Simulation summary

Crystal; Space group; Case; Functional; Remark; Result
InGa2AlO6; R3; +1.2% biaxial strain in the (0001) plane; DFT-PBEsol; doubtful; directionally averaged hole effective mass (harmonic mean) 1.657 m_0
MnCoNi₆; #123; +1.5% uniaxial deformation along [001]; DFT-PBE; -; magnetization M 1.12 Bohr magnetons per atom